## ZnTe (dopant: Na, doping density: 10^19.4/cm³, growth: 300 °C at anion share 0.31)
Our DFT code (r2SCAN) results
remark: in holes, at the solubility limit
log₁₀ of the upper limit on doping in cm⁻³: 14.75

## gallium-doped germanium grown at 900 °C with a dopant concentration of 10^19.1 cm⁻³
VASP (PBEsol with hybrid band edges) results
remark: in holes, at the solubility limit
log₁₀ of the upper limit on doping in cm⁻³: 20.67

## (P, O)-codoped MoS2 (10^19.3 and 10^16.6 cm⁻³, respectively) grown at 1100 °C with anion share 0.55 under a hydrogen partial pressure of 10^−4 bar and post-annealed at 600 °C
Our DFT code (r2SCAN) results
remark: hydrogen from H2 or its compound with the anion, whichever gives it the lower chemical potential; in holes, at the solubility limit
log₁₀ of the upper limit on doping in cm⁻³: 18.80

## Li-doped (10^17.25 cm⁻³) CdTe alloyed with 50% ZnTe and grown at 620 °C with an anion share of 1
Our DFT code (r2SCAN) results
remark: in holes, at the solubility limit
log₁₀ of the upper limit on doping in cm⁻³: 20.09

## crystal of GaAs with beryllium doping of 10^19.6 per cm³, thermally annealed at 725 °C following 900 °C growth at anion share 0.5 under hydrogen at 10^−1 bar
VASP (PBEsol) results
remark: in holes, at the solubility limit
log₁₀ of the upper limit on doping in cm⁻³: 20.77

## GaP incorporating 24% GaAs and 10^17.25 beryllium atoms per cm³, grown at 800 °C with anion share 0.4 under a hydrogen pressure of 10^−1 bar and subsequently heat-treated at 550 °C
HSE (33% exact exchange) defect energies in mass action results
remark: in holes, at the solubility limit
log₁₀ of the upper limit on doping in cm⁻³: 19.10

## GaSe grown in a hydrogen ambient (10^−2.5 bar, 900 °C, anion share 0.9) with Cd at a doping level of 10^17.4 cm⁻³
Our DFT code (r2SCAN) results
remark: in holes, at the solubility limit
log₁₀ of the upper limit on doping in cm⁻³: 17.61

## GaAs (dopant: Zn, doping density: 10^20.3/cm³, growth: 900 °C at anion share 0.3)
VASP (PBEsol with hybrid band edges) results
remark: in holes, at the solubility limit
log₁₀ of the upper limit on doping in cm⁻³: 19.80